First-principles data

We ran HSE06 on CaMgLa2(110) surface in P4mm (7.8 Å thick) and found that its calculated bandgap is 0.00 eV.
When a Hg_Na center in Cs2NaLi3As2 in Pm (1 in every 4 substituted) is calculated with PBEsol (remark: doubtful), the ΔE_sub is 0.43 eV.
We ran LDA on a Cd_In center (next to 2 As and 2 P) in In2Ga4P3As3 in P1 (1 in every 4 substituted) and found that its calculated energy gap between occupied and unoccupied states is 0.000 eV.
When RbAg3Se2 in P-3m1 is calculated with HSE06, the enthalpy of formation is -0.53 eV/atom.